{"formula": "Al2AsCaGa", "sg": "P3m1, #156", "xc": "GGA-PBE", "mean atomic volume [Å^3/atom]": 22.4}